DFT results

r2SCAN with spin–orbit coupling gives HfGa$_2$ in #141 (r2SCAN-relaxed structure) a mean Fermi velocity of 6.30 ×10⁵ m/s.
HSE06 gives HfIrGe in Pnma (r2SCAN structure, axes b < a < c) a mean Fermi velocity of 3.52 ×10⁵ m/s.
r2SCAN gives Y$_3$SnC in #221 (r2SCAN-relaxed structure) a mean Fermi velocity of 4.55 ×10⁵ m/s.
HSE06 gives BaPtAs in P213 (r2SCAN structure) (remark: without dispersion, so weakly bound layers or chains may lie too far apart) a mean Fermi velocity of 3.57 ×10⁵ m/s.
r2SCAN gives Nb$_5$Cu$_4$Si$_4$ in #87 (r2SCAN-relaxed structure) a mean Fermi velocity of 3.68 ×10⁵ m/s.
LAK predicts that Pt$_{13}$In$_9$ in #12 (r²SCAN geometry, b < c < a setting) has a mean Fermi velocity of 5.47 ×10⁵ m/s.
PBEsol gives monoclinic LaPt$_2$Ge$_2$ in #14 (r²SCAN geometry, b < c < a setting) a mean Fermi velocity of 4.60 ×10⁵ m/s.
r2SCAN predicts that LuCd3 in Cmcm (r2SCAN structure, axes c < a < b) has a mean Fermi velocity of 8.14 ×10⁵ m/s.
PBEsol predicts that NaAu2 in Fd-3m (r2SCAN structure) has a mean Fermi velocity of 10.0 ×10⁵ m/s.
PBEsol gives La$_2$Rh$_3$Si$_5$ in #72 (r²SCAN meta-GGA geometry, axes labelled b, a, c from longest to shortest) a mean Fermi velocity of 3.09 ×10⁵ m/s.
HSE06 predicts that RhZn13 in C2/m (r2SCAN structure, axes c < b < a) has a mean Fermi velocity of 11.5 ×10⁵ m/s.
PBEsol predicts that Nb$_3$Si in #82 (r2SCAN-relaxed structure) has a mean Fermi velocity of 1.66 ×10⁵ m/s.
r2SCAN with spin–orbit coupling predicts that LaIn3 in Pm-3m (r2SCAN structure) has a mean Fermi velocity of 8.48 ×10⁵ m/s.
r2SCAN with spin–orbit coupling gives Ti$_2$TlC in #194 (r2SCAN-relaxed structure) a mean Fermi velocity of 5.18 ×10⁵ m/s.
PBEsol gives YPt$_2$B in #180 (r2SCAN-relaxed structure) a mean Fermi velocity of 3.19 ×10⁵ m/s.
HSE06 gives La$_3$ZrSb$_5$ in #193 (r2SCAN-relaxed structure) (remark: without dispersion, so weakly bound layers or chains may lie too far apart) a mean Fermi velocity of 7.40 ×10⁵ m/s.
PBEsol predicts that Cu$_3$SbS$_4$ in #31 (r2SCAN-optimized geometry, lattice parameters a > b > c) (remark: its Fermi surface is small, so slight doping could change this greatly; it has a gap, or nearly one, in some functional, so may be no metal) has a mean Fermi velocity of 1.61 ×10⁵ m/s.
LAK gives cubic Laves phase Al$_2$Lu (r2SCAN-relaxed structure) a mean Fermi velocity of 5.69 ×10⁵ m/s.
HSE06 predicts that Sc$_3$SnB in #221 (r2SCAN-relaxed structure) has a mean Fermi velocity of 3.05 ×10⁵ m/s.
LAK predicts that LuIr$_3$B$_2$ in #191 (r2SCAN-relaxed structure) has a mean Fermi velocity of 6.04 ×10⁵ m/s.
LAK gives δ-Ni$_2$Al$_3$ in #164 (r2SCAN-relaxed structure) a mean Fermi velocity of 8.40 ×10⁵ m/s.
r2SCAN with spin–orbit coupling gives PdSn in #62 (relaxed using the r2SCAN functional, b the shortest axis and c the longest) a mean Fermi velocity of 9.37 ×10⁵ m/s.
LAK predicts that TiRhSi in #62 (relaxed using the r2SCAN functional, b the shortest axis and c the longest) has a mean Fermi velocity of 2.25 ×10⁵ m/s.
HSE06 gives YCd$_3$ in #63 (r²SCAN meta-GGA geometry, axes labelled b, a, c from longest to shortest) a mean Fermi velocity of 7.85 ×10⁵ m/s.